hexagonal Nb3V3GeSi2 in P-62m
functional: DFT-r2SCAN
density: 6.833 g/cm³
mean distance to the nearest neighbour: 2.546 Å
lattice constant a: 6.756 Å
lattice constant c: 3.444 Å
mean distance from V to its 12 nearest neighbours: 2.802 Å

monoclinic VIr2Te3Se3 in Cm
functional: DFT-r2SCAN
density: 8.668 g/cm³
mean distance to the nearest neighbour: 2.548 Å
lattice constant a: 19.32 Å
lattice constant b: 3.915 Å
lattice constant c: 5.347 Å
β of the conventional cell: 91.08 °

orthorhombic W2Au10ZnPd3 in Amm2
functional: DFT-r2SCAN
density: 17.04 g/cm³
mean distance to the nearest neighbour: 2.742 Å
lattice constant a: 5.974 Å
lattice constant b: 7.901 Å
lattice constant c: 11.24 Å
mean distance from Pd to its 12 nearest neighbours: 2.871 Å

orthorhombic Mg4LaCePtCu in Amm2
functional: DFT-PBEsol
density: 5.949 g/cm³
mean distance to the nearest neighbour: 2.805 Å
lattice constant a: 8.201 Å
lattice constant b: 4.291 Å
lattice constant c: 10.07 Å
mean distance from La to its 13 nearest neighbours: 3.312 Å

orthorhombic Lu3ScCS3 in Amm2
functional: DFT-r2SCAN
density: 7.783 g/cm³
mean distance to the nearest neighbour: 2.518 Å
lattice constant a: 3.667 Å
lattice constant b: 10.48 Å
lattice constant c: 7.530 Å
mean distance from Sc to its 6 nearest neighbours: 2.614 Å

monoclinic ordered Li2Ba0.5Sr0.5O2 in C2/m
functional: DFT-PBEsol
remark: doubtful
density: 4.131 g/cm³
lattice constant a: 13.00 Å
lattice constant b: 3.538 Å
lattice constant c: 6.274 Å
mean distance from Ba to its 6 nearest neighbours: 2.630 Å

cubic Ca2ScSbO6 in Fm-3m
functional: DFT-HSE06
density: 4.486 g/cm³
mean distance to the nearest neighbour: 2.132 Å
lattice constant a: 7.978 Å
mean distance from Ca to its 12 nearest neighbours: 2.821 Å

monoclinic Zn2PbSnTe4 in P2/m
functional: DFT-PBEsol
density: 7.423 g/cm³
mean distance to the nearest neighbour: 2.931 Å
lattice constant a: 7.323 Å
lattice constant b: 4.210 Å
lattice constant c: 7.437 Å
β of the conventional cell: 109.3 °

monoclinic Pd3Te3Se in Cm
functional: r2SCAN+D3(BJ)
density: 8.350 g/cm³
mean distance to the nearest neighbour: 2.587 Å
lattice constant a: 23.02 Å
lattice constant b: 3.947 Å
lattice constant c: 6.871 Å
β of the conventional cell: 95.76 °

triclinic ordered Li2SiSe1.5S1.5 in P1
functional: DFT-PBEsol
density: 2.770 g/cm³
mean distance to the nearest neighbour: 2.262 Å
lattice constant a: 5.933 Å
lattice constant b: 6.944 Å
lattice constant c: 6.956 Å
mean distance from S to its nearest neighbour: 2.153 Å

orthorhombic Al5N2AsSb2 in Imm2
functional: DFT-r2SCAN
density: 4.610 g/cm³
mean distance to the nearest neighbour: 2.180 Å
lattice constant a: 3.216 Å
lattice constant b: 21.61 Å
lattice constant c: 4.989 Å
mean distance from N to its 4 nearest neighbours: 1.925 Å

monoclinic W5Al in C2/m
functional: DFT-r2SCAN
density: 16.67 g/cm³
mean distance to the nearest neighbour: 2.701 Å
lattice constant a: 9.901 Å
lattice constant b: 3.159 Å
lattice constant c: 6.368 Å
β of the conventional cell: 108.9 °

triclinic Al2SnIBr5 in P1
functional: HSE06+D3
density: 3.527 g/cm³
mean distance to the nearest neighbour: 2.447 Å
lattice constant a: 6.904 Å
lattice constant b: 6.953 Å
lattice constant c: 8.599 Å
mean distance from I to its nearest neighbour: 2.639 Å

orthorhombic Ti2HfIr2CoAlGa in I212121
functional: DFT-r2SCAN
density: 11.40 g/cm³
mean distance to the nearest neighbour: 2.634 Å
lattice constant a: 5.714 Å
lattice constant b: 5.715 Å
mean distance from Al to its 13 nearest neighbours: 2.800 Å
mean distance from Ga to its 13 nearest neighbours: 2.805 Å

monoclinic Sc2BiSbS4 in C2
functional: DFT-PBEsol
density: 4.863 g/cm³
mean distance to the nearest neighbour: 2.571 Å
lattice constant a: 16.68 Å
lattice constant b: 3.610 Å
lattice constant c: 6.272 Å
β of the conventional cell: 97.09 °

monoclinic Pb6SSe5 in C2/m
functional: DFT-HSE06
density: 8.005 g/cm³
mean distance to the nearest neighbour: 3.049 Å
lattice constant a: 22.55 Å
lattice constant b: 4.337 Å
lattice constant c: 7.515 Å
β of the conventional cell: 109.5 °

orthorhombic Zr4Pd2Bi5Sb in Fmm2
functional: DFT-r2SCAN
density: 10.06 g/cm³
mean distance to the nearest neighbour: 2.981 Å
lattice constant a: 8.112 Å
lattice constant b: 8.136 Å
lattice constant c: 17.45 Å
mean distance from Sb to its 5 nearest neighbours: 3.068 Å

monoclinic ordered In0.75Ga0.25Te0.75Se0.25 in Pm
functional: r2SCAN+D3(BJ)
density: 5.500 g/cm³
mean distance to the nearest neighbour: 2.702 Å
lattice constant a: 7.230 Å
lattice constant b: 4.185 Å
lattice constant c: 17.65 Å
β of the conventional cell: 98.00 °

orthorhombic Y3RhO7 in C2221
functional: DFT-PBEsol
density: 5.744 g/cm³
mean distance to the nearest neighbour: 2.070 Å
lattice constant a: 7.361 Å
lattice constant b: 10.36 Å
lattice constant c: 7.303 Å
mean distance from Rh to its 6 nearest neighbours: 1.954 Å

ZnCdS2 in Pm
functional: DFT-HSE06
density: 4.446 g/cm³
mean distance to the nearest neighbour: 2.403 Å
lattice constant a: 6.959 Å
lattice constant b: 3.976 Å
lattice constant c: 13.28 Å
β of the conventional cell: 100.4 °

orthorhombic Cu2ZnSiS3Se in Ama2
functional: DFT-PBEsol
density: 4.458 g/cm³
mean distance to the nearest neighbour: 2.229 Å
lattice constant a: 7.434 Å
lattice constant b: 7.498 Å
lattice constant c: 10.58 Å
mean distance from Se to its 4 nearest neighbours: 2.366 Å

monoclinic CaTa2NbO8 in Cm
functional: DFT-r2SCAN
density: 5.991 g/cm³
mean distance to the nearest neighbour: 1.948 Å
lattice constant a: 13.20 Å
lattice constant b: 3.911 Å
lattice constant c: 6.933 Å
β of the conventional cell: 105.3 °

monoclinic Pd7CuAu in Cm
functional: DFT-r2SCAN
density: 12.48 g/cm³
mean distance to the nearest neighbour: 2.716 Å
lattice constant a: 11.67 Å
lattice constant b: 3.867 Å
lattice constant c: 6.239 Å
β of the conventional cell: 108.1 °

triclinic Cs2CdGeS3O in P1
functional: DFT-HSE06
density: 4.082 g/cm³
mean distance to the nearest neighbour: 2.341 Å
lattice constant a: 6.521 Å
lattice constant b: 6.571 Å
lattice constant c: 6.916 Å
mean distance from O to its nearest neighbour: 1.743 Å